Crystal	Case	Theory	Remark	Final-state (screening) part of the O 1s shift (relative to the substrate's own line) [eV]
hydroxylated (0001) slab of wurtzite ZnO (bridging OH: 5.6 nm⁻²)	surface O atom (bonded to 2 H and Zn; donating an H bond to F, donating an H bond to O; 0.6 Å above the adsorbate-free surface's top heavy atom) beside reacted HF (split into F (on Zn) and H (on O)), adsorbed at a surface density of 0.92 × 10¹⁴ per cm²	r²SCAN ΔSCF on r²SCAN+rVV10 geometries	its lab check passed, but had no case like this; the slab has an unscreened polarization field; other products may be lower	1.82